Simulation summary

PBE+rVV10L predicts that a freestanding sheet of GaInS2 (two monolayers in the same orientation, sulfur above sulfur) (remark: doubtful) has an electron affinity of 4.93 eV.

HSE06 gives a freestanding sheet of GaSe an electron affinity of 3.30 eV.

PBE+D3(BJ) gives a freestanding sheet of Sb2SeTe2 (remark: doubtful) an electron affinity of 4.03 eV.

PBE+D3(BJ) predicts that a freestanding sheet of SnS2 (bilayer, 0° twist, S atop Sn) has an electron affinity of 5.38 eV.

HSE06 gives a freestanding sheet of GeBiSbTe4 (bilayer, 180° twist, Te on top of Ge) (remark: doubtful: the step to a band edge, which was taken from another method's bands, may not hold here) an electron affinity of 5.32 eV.

HSE06@PBE gives a freestanding sheet of Ga2SeS (bilayer, one layer rotated by 180°, S at the hollow site) (remark: doubtful) an electron affinity of 3.41 eV.

rev-vdW-DF2 predicts that a freestanding sheet of MoTe2 (bilayer, 180° twist, Te on top of Mo) has an electron affinity of 4.09 eV.

HSE06@PBE gives a freestanding sheet of BiSbSeTe2 (remark: doubtful) an electron affinity of 4.47 eV.

r²SCAN+D4 gives a freestanding sheet of BiSbTe3 (two monolayers in the same orientation, tellurium above tellurium) (remark: doubtful) an electron affinity of 4.11 eV.

HSEsol predicts that a freestanding sheet of ZrS2 (180°-twisted bilayer with S directly above non-interfacial S) has an electron affinity of 5.16 eV.

PBE+D3(BJ) predicts that a freestanding sheet of Bi2Te2S (bilayer, 180° twist, Te on top of S) (remark: doubtful) has an electron affinity of 4.45 eV.

LDA gives a freestanding sheet of CdF2 (bilayer, 0° twist, F atop Cd) an electron affinity of 5.82 eV.

r2SCAN predicts that a freestanding sheet of InS (bilayer, 180° twist, S on top of S) has an electron affinity of 4.46 eV.

r²SCAN+rVV10 predicts that a freestanding sheet of Sc2CdSe4 has an electron affinity of 4.10 eV.

PBE+D3(BJ) gives a sheet of InGaSTe (two layers, turned 180°, S over Te) (remark: doubtful) an electron affinity of 3.68 eV.

rev-vdW-DF2 gives a freestanding sheet of GaInSeTe (bilayer, 0° twist, Se atop Te) (remark: doubtful: the differences between the cells may be largely numerical noise or rounding) an electron affinity of 4.69 eV.